Calculated properties

W4S3O5 (Cm)
functional: r2SCAN+rVV10
energy of formation: -1.6 eV/atom

rocksalt titanium(IV) carbide
functional: GGA-PBEsol
energy of formation: -0.9 eV/atom
measured: formation enthalpy = -184.6 kJ/mol (298 K)

monoclinic MoReS2Se2 (C2/m)
functional: PET-OMAD-S (machine-learned potential)
remark: doubtful: it includes the strain energy of another functional's geometry
energy of formation: -0.6 eV/atom

tetragonal Ir-Pt-Co-Al compound IrPtCoAl3 (P4mm)
functional: GGA-PBE
remark: doubtful: it includes the strain energy of another functional's geometry
energy of formation: -0.8 eV/atom

cubic Ca3MgF8 (calcium magnesium fluoride) (Pm-3m)
functional: PET-MAD-S 1.6 (machine-learned potential)
energy of formation: -4.1 eV/atom

orthorhombic CoMnAs2 (cobalt manganese arsenide) (Pmn21)
functional: LDA
remark: doubtful: it includes the strain energy of another functional's geometry
energy of formation: -0.2 eV/atom

tetragonal LiCu2VS4 (lithium copper vanadium sulfide) (P-42m)
functional: LAK
energy of formation: -1.0 eV/atom

monoclinic LiAuI4 (lithium gold iodide) (P21/c)
functional: MACE-MPA-0+D3(BJ) (machine-learned potential)
energy of formation: -0.8 eV/atom